According to PBEsol, a neutral N vacancy (next to 2 Al and 2 Ga) in GaAl3N4 [P-4m2] (32-atom cell) (remark: doubtful) has a total spin magnetic moment of the cell of 0.250 μB and a highest spin moment of any atom of 0.011 μB.
According to r2SCAN+rVV10, an isolated sheet of Mn2SnS6 [No. 12] (layer number N = 1) has a heat of formation of -0.70 eV per atom.
According to PBEsol, a B-for-C substitution in Ti2CSb [No. 166] (1 in every 7 substituted) has a substitution energy of 0.82 eV.
At the PBEsol level, a thin film exposing the (110) face of MnPd4Cu4 (thickness ≈ 11 Å, indices referred to the ordered cell) shows a magnetization M of 0.48 μB per atom.